compound; system; theory; remark; transition-state energy (relative to the separated reactants) [eV]; activation barrier (from the adsorbed state) [eV]; reaction energy (from the separated reactants to the adsorbed products) [eV]; reaction energy (from the separated reactants to the separated products) [eV]
methylated a-SiO₂ representing SiOCH, with surface densities of 2.8 nm⁻² for Si-CH₃ and 1.4 nm⁻² for OH; "reaction O-[C3H9Si]* + Ru(EtCp)(dmpd) → O-Ru(EtCp)* + [C3H9Si]dmpd (Ru(EtCp)(dmpd) = (2,4-dimethylpentadienyl)(ethylcyclopentadienyl)ruthenium) at a full inhibitor layer of (dimethylamino)trimethylsilane (bound by SiMe3(NMe2) + H* → SiC3H9* + C2H7N; 0.7 per nm²), A = 1.45 nm² per cell"; ωB97M-V//r²SCAN+rVV10; "not checked against measurements; one patch of a glass that a learned potential made; the slab may have a lower form"; 2.50; 3.29; 1.11; 2.84